Rh [Fm-3m], jump of one solute Ga atom into a neighboring Rh vacancy, 2.69 Å jump with fractional vector 0, 0.5, 0.5 by PBEsol (remark: not checked against measurements) => migration energy E_m 0.59 eV
cubic PtAl [P2_13], vacancy-mediated Al self-diffusion jump, 3.02 Å jump with fractional vector -0.19, 0.31, 0.5 by PBEsol (remark: not checked against measurements) => migration energy E_m 1.07 eV
cubic molybdenum [Im-3m], exchange of a solute Fe atom with a neighboring Mo vacancy, 2.73 Å jump with fractional vector 0.5, 0.5, 0.5 by PBEsol (remark: not checked against measurements) => migration energy E_m 0.83 eV
hexagonal ruthenium metal [P6_3/mmc], exchange of a solute Sn atom with a neighboring Ru vacancy, 2.7 Å jump with fractional vector 1, 1, 0 by PBEsol (remark: not checked against measurements) => migration energy E_m 0.95 eV
orthorhombic platinum silicide [Pnma], vacancy-mediated Pt self-diffusion jump, 2.9 Å jump with fractional vector 0.01, -0.5, -0.38 by PBEsol (remark: not checked against measurements; the crystal distorts easily, so it may depend on the cell) => migration energy E_m 1.66 eV
tetragonal dizirconium silicide [I4/mcm], vacancy-mediated Zr self-diffusion jump, 2.96 Å jump with fractional vector -0.32, -0.32, 0 by PBEsol (remark: not checked against measurements; not relaxed in its magnetic state) => migration energy E_m 0.72 eV
PdSi [Pnma], jump of one host Si atom into a neighboring Si vacancy, 2.76 Å jump with fractional vector -0.35, -0.5, -0.14 by PBEsol (remark: not checked against measurements) => migration energy E_m 0.94 eV
orthorhombic hafnium disilicide [Cmcm], vacancy-mediated Hf self-diffusion jump, 3.64 Å jump with fractional vector 0, 0, -1 by PBEsol (remark: not checked against measurements; another atom leaves its site on the way) => migration energy E_m 5.72 eV
cubic elemental silver [Fm-3m], exchange of a solute Hf atom with a neighboring Ag vacancy, 2.9 Å jump with fractional vector 0, 0.5, 0.5 by RPBE (remark: not checked against measurements) => migration energy E_m 0.66 eV
cubic tantalum metal [Im-3m], exchange of a solute V atom with a neighboring Ta vacancy, 2.86 Å jump with fractional vector 0.5, 0.5, 0.5 by r2SCAN (remark: not checked against measurements; not relaxed in its magnetic state) => migration energy E_m 0.76 eV
Au [Fm-3m], jump of one solute Ta atom into a neighboring Au vacancy, 2.92 Å jump with fractional vector 0, 0.5, 0.5 by r2SCAN (remark: not checked against measurements; may depend on the cell's size) => migration energy E_m 1.36 eV
cubic aluminum [Fm-3m], exchange of a solute Zr atom with a neighboring Al vacancy, 2.83 Å jump with fractional vector 0, 0.5, 0.5 by RPBE (remark: not checked against measurements) => migration energy E_m 0.93 eV
cubic tungsten [Im-3m], exchange of a solute Rh atom with a neighboring W vacancy, 2.74 Å jump with fractional vector 0.5, 0.5, 0.5 by PBEsol (remark: not checked against measurements) => migration energy E_m 1.00 eV
cubic iridium [Fm-3m], exchange of a solute Si atom with a neighboring Ir vacancy, 2.72 Å jump with fractional vector 0, 0.5, 0.5 by PBEsol (remark: not checked against measurements) => migration energy E_m 0.27 eV
HfAl [Cmcm], jump of one host Hf atom into a neighboring Hf vacancy, 4.12 Å jump with fractional vector 0, -0.33, 0.5 by PBEsol (remark: not checked against measurements) => migration energy E_m 4.30 eV
cubic niobium metal [Im-3m], vacancy-mediated Nb self-diffusion jump, 2.86 Å jump with fractional vector 0.5, 0.5, 0.5 by PBEsol (remark: not checked against measurements) => migration energy E_m 0.60 eV
Mo5Si3 [I4/mcm], jump of one host Si atom into a neighboring Si vacancy, 3.79 Å jump with fractional vector -0.17, -0.33, 0.25, from the 8h Si site to the 4a Si site by r2SCAN (remark: not checked against measurements) => migration energy E_m 5.72 eV, migration energy of the reverse jump, E_m,rev 5.13 eV
MoSi2 [I4/mmm], jump of one host Si atom into a neighboring Si vacancy, 2.63 Å jump with fractional vector -0.5, -0.5, -0.17 by PBEsol (remark: not checked against measurements) => migration energy E_m 0.58 eV
CaSi [Cmcm], jump of one host Ca atom into a neighboring Ca vacancy, 3.9 Å jump with fractional vector 0, 0, -1 by RPBE (remark: not checked against measurements) => migration energy E_m 1.59 eV
cubic copper [Fm-3m], exchange of a solute Pt atom with a neighboring Cu vacancy, 2.53 Å jump with fractional vector 0, 0.5, 0.5 by r2SCAN (remark: not checked against measurements) => migration energy E_m 1.14 eV
Ru2Si [Pnma], jump of one host Si atom into a neighboring Si vacancy, 3.25 Å jump with fractional vector 0.4, -0.5, 0.2 by r2SCAN (remark: not checked against measurements) => migration energy E_m 3.29 eV
Re2Al [I4/mmm], jump of one host Al atom into a neighboring Al vacancy, 2.98 Å jump with fractional vector -1, 0, 0 by r2SCAN (remark: not checked against measurements) => migration energy E_m 3.28 eV
Rh2Si [Pnma], jump of one host Si atom into a neighboring Si vacancy, 3.5 Å jump with fractional vector 0.45, -0.5, 0.21 by r2SCAN (remark: not checked against measurements) => migration energy E_m 3.13 eV
cubic ruthenium aluminide [Pm-3m], vacancy-mediated Ru self-diffusion jump, 2.98 Å jump with fractional vector 1, 0, 0 by RPBE (remark: not checked against measurements) => migration energy E_m 1.94 eV
orthorhombic Ni5Al3 [Cmmm], vacancy-mediated Ni self-diffusion jump, 2.6 Å jump with fractional vector 0.28, 0, 0.5, from the 2a Ni site to the 4h Ni site, with the a axis shorter than b by RPBE (remark: not checked against measurements) => migration energy E_m 1.66 eV, migration energy of the reverse jump, E_m,rev 1.32 eV
orthorhombic titanium monosilicide [Pnma], vacancy-mediated Si self-diffusion jump, 3.42 Å jump with fractional vector 0.5, 0, -0.21 by PBEsol (remark: not checked against measurements) => migration energy E_m 2.76 eV
cubic lithium aluminide [Fd-3m], vacancy-mediated Al self-diffusion jump, 2.75 Å jump with fractional vector -0.25, 0.25, 0.25 by RPBE (remark: not checked against measurements) => migration energy E_m 0.82 eV
cubic nickel disilicide [Fm-3m], vacancy-mediated Ni self-diffusion jump, 3.81 Å jump with fractional vector 0, 0.5, 0.5 by RPBE (remark: not checked against measurements; the real crystal may never be dilute in its defects; may depend on the cell's size; the jump passes through an intermediate minimum) => migration energy E_m 2.83 eV
hexagonal Al3Ir [P6_3/mmc], vacancy-mediated Al self-diffusion jump, 2.76 Å jump with fractional vector 0.33, 0.67, -0.16, from the 4f Al site to an equivalent one by RPBE (remark: not checked against measurements; the lattice has imaginary phonons in one or more functionals) => migration energy E_m 0.00 eV
Al3Zr [I4/mmm], jump of one host Al atom into a neighboring Al vacancy, 2.83 Å jump with fractional vector -0.5, -0.5, 0, from the 4d Al site to an equivalent one, D023 structure by r2SCAN (remark: not checked against measurements) => migration energy E_m 0.70 eV
monoclinic CuAl [C2/m], vacancy-mediated Al self-diffusion jump, 2.9 Å jump with fractional vector 0.25, 0, 0.01, from the 4i Al site whose nearest neighbor is Cu at 2.50 Å to an equivalent one, cell with β = 125° by RPBE (remark: not checked against measurements) => migration energy E_m 0.67 eV
hexagonal Al5W [P6_322], vacancy-mediated Al self-diffusion jump, 2.74 Å jump with fractional vector 0, -0.33, 0.25, from the 2d Al site to the 6g Al site by r2SCAN (remark: not checked against measurements) => migration energy E_m 1.09 eV, migration energy of the reverse jump, E_m,rev 0.66 eV